[HSE] tritantalum pentanitride (Cmcm, No. 63): theoretical energy band gap = 2.26 eV
[HSE] NiPd2PtGe2 (P-4m2, No. 115): theoretical energy band gap = 0.00 eV
[MS-B86bl] AgLiRuSc3 (I4/mmm, No. 139): theoretical energy band gap = 0.00 eV
[r²SCAN] GaZnBa (Imm2, No. 44): theoretical energy band gap = 0.00 eV